Pd₃Cu [P6₃/mmc]
functional: EAM (force field)
shear modulus (Hill average): 47.67 GPa
Young's modulus (Hill average): 131.1 GPa
elastic constant C11: 256.9 GPa
elastic constant C12: 156.4 GPa
elastic constant C13: 119.8 GPa
elastic constant C33: 266.2 GPa

RbMgSbCl6 [P312]
functional: PET-OMat-S (machine-learned potential)
shear modulus (Hill average): 5.89 GPa
Young's modulus (Hill average): 15.56 GPa
elastic constant C11: 29.99 GPa
elastic constant C12: 16.47 GPa
elastic constant C13: 9.18 GPa
elastic constant C33: 14.38 GPa

Si₅C₃Ge₂ [Imm2]
functional: SevenNet-l3i5 (machine-learned potential)
shear modulus (Hill average): 55.16 GPa
Young's modulus (Hill average): 140.8 GPa
Poisson's ratio (Hill average): 0.277
longitudinal speed of sound in a polycrystal: 6.818 km/s
transverse speed of sound in a polycrystal: 3.789 km/s
elastic Debye temperature: 522.5 K

K₄ZnBi₂ [R3̄m]
functional: GGA-PBEsol
shear modulus (Hill average): 4.97 GPa
Young's modulus (Hill average): 13.13 GPa
elastic constant C11: 22.20 GPa
elastic constant C12: 7.10 GPa
elastic constant C13: 5.26 GPa
elastic constant C33: 30.29 GPa

LaZr₃ [Pmm2]
functional: MACE-MPA-0 (machine-learned potential)
shear modulus (Hill average): 22.68 GPa
Young's modulus (Hill average): 60.80 GPa
Poisson's ratio (Hill average): 0.340
longitudinal speed of sound in a polycrystal: 3.731 km/s
transverse speed of sound in a polycrystal: 1.836 km/s
elastic Debye temperature: 208.6 K

NbW₄VC₆ [P6̄m2]
functional: PET-OMat-S (machine-learned potential)
shear modulus (Hill average): 218.8 GPa
Young's modulus (Hill average): 540.9 GPa
elastic constant C11: 621.2 GPa
elastic constant C12: 184.9 GPa
elastic constant C13: 163.3 GPa
elastic constant C33: 827.4 GPa

Li6AsO5I [F-43m]
functional: SevenNet-l3i5 (machine-learned potential)
shear modulus (Hill average): 31.02 GPa
Young's modulus (Hill average): 78.02 GPa
elastic constant C11: 90.10 GPa
elastic constant C12: 35.39 GPa
elastic constant C44: 33.74 GPa
Poisson's ratio (Hill average): 0.258

ordered LiCdP₀.₅As₀.₅ [R3m]
functional: SevenNet-l3i5 (machine-learned potential)
shear modulus (Hill average): 24.74 GPa
Young's modulus (Hill average): 63.82 GPa
elastic constant C11: 85.03 GPa
elastic constant C12: 34.63 GPa
elastic constant C13: 32.23 GPa
elastic constant C33: 86.93 GPa